MoH2Cp2/purge/NH3/purge/H2/purge recipe for thermal ALD of Mo on Mo(110), doses: 10 Pa for 2 s then 100 Pa for 10 s then 100 Pa for 10 s, with 5 s purges by a mean-field microkinetic model on r²SCAN+rVV10//rev-vdW-DF2 (worse than guessing on published processes) (remark: this model missed its lab check; the model has no sink for the precursor's carbon, so any that stays limits growth; no growth of Mo, with solid MoC favoured; that may be false, as this functional puts deposition too far uphill; not yet steady) -> net Mo gain per ALD cycle at a substrate temperature of 300 °C 0.0068 atoms/nm²